[LAK] Ag2InGaSeTe3 (P1) (remark: doubtful: it includes the strain energy of another functional's geometry): E_f = -0.44 eV/atom
[DD-RSH-CAM] tetragonal Rb2CdGeS4 (I-4, tetragonal), using the K2CdGeS4 cell parameters: calculated bandgap = 4.35 eV
[r2SCAN+rVV10] MgLa2TiO6 (P21/c) (remark: doubtful: it includes the strain energy of another functional's geometry): E_f = -3.64 eV/atom
[r2SCAN+rVV10] monoclinic CdMg4S2Te3 (Cm, monoclinic): cell volume per atom = 28.9 A^3/atom
[hybrid DFT (HSE06)] hexagonal La2Ni3Ge (P-6m2, hexagonal): average DOS within approximately ±0.2 eV of the Fermi level = 0.430 states/eV per atom
[DFT (PBEsol)] trigonal EuLaPt2Zn2 (P-3m1, trigonal): E_f = -0.80 eV/atom
[GW (G0W0 from r2SCAN)] GaAlInB2N5 (Cm), -2.4% biaxial strain in the (001) plane: calculated bandgap = 3.26 eV
[BEEF-vdW] tetragonal rutile SnO2, uniaxial strain ε = -0.8% along [110] (remark: without LO-TO splitting): highest optical phonon frequency at Γ = 712 cm⁻¹; vs experiment: unstrained SnO2 (rutile, P42/mnm): highest zone-centre phonon 782 cm⁻¹ (single crystal, B2g, Raman active)